Cu4In4Se7S (Imm2) by Hartree-Fock => theoretical band gap Eg 7.30 eV
trigonal Bi2 Li2 Th1 (P-3m1), at 2 GPa by DFT-r2SCAN => theoretical band gap Eg 0.71 eV